Computed values

With r2SCAN, we obtain for the (100) surface of MnFeSi2 (P21) a work function Φ of 4.51 eV.